According to DFT-r2SCAN, LiYNi4B4 (C2) has a magnetization M of 0.00 μB/atom. At the DFT-r2SCAN level, Sc2AlGe2 (C2/m) shows a magnetization M of 0.00 μB/atom.